Simulation summary

Calculations on an interstitial hydrogen atom in BiBO3 (space group P21/c, #14) with DD-RSH-CAM yield an E(-/+) - E_VBM of 3.70 eV and an E_CBM - E(-/+) of 1.68 eV.
Calculations on a chemically disordered alloy of Mo0.048Sn0.952S2 (space group P-3m1, #164) with r2SCAN+rVV10 yield an average volume per atom of 23.0 Å^3/atom.
With r2SCAN+rVV10, we obtain for SnGe6Se8 (space group R-3, #148) an electron affinity of the monolayer of 4.73 eV, a monolayer thickness excluding van der Waals radii of 2.96 Å, a layer strain upon isolation from the bulk of -0.3 %, a bulk interlayer spacing of 5.31 Å and a shortest interlayer contact distance d_min of 3.61 Å.
Calculations on the (100) surface of Sc2Rh4InAl (space group P4/mmm) (ending in ScRh2In over ScRh2Al) with r²SCAN yield a work function Φ of 4.12 eV.
Calculations on the (131) surface of Ti3NiIr2GaAl2 (space group Amm2) (ending in NiAl over TiGaAl and, on the other side, ending in 2 Ir over 2 Ti) with r²SCAN yield a surface energy γ̄ (mean of top and bottom surfaces) of 2.10 J m⁻² and a half the trace of the mean surface stress tensor (tensile positive) of 1.8 N/m.
With r2SCAN with HSE06 band edges, we obtain for a nitrogen dopant on a selenium site in Cu2MgSiSeS3 (space group Cm, #8) (in the growth that favours it most) (remark: further charges may be stable) a formation energy (EF = Eg/2) of 1.88 eV.
With r²SCAN, we obtain for a (0001) slab of Mg5Pd2 (space group P63/mmc, #194) (terminated by Mg over 3 Mg) a work function Φ of 3.45 eV.
With r²SCAN, we obtain for a chemically disordered alloy of Fe1.5Cr0.5B (space group I4/mcm, #140) (remark: The cell didn't keep the structure that is given, since the atoms of one kind of site moved 0.09 Å together, so its values are those of a distorted form) a mean magnitude of ms(Fe) inside atomic spheres of 2.37 μB, a mean magnitude of ms(Cr) inside atomic spheres of 0.54 μB and a mean magnitude of ms(B) inside atomic spheres of 0.10 μB.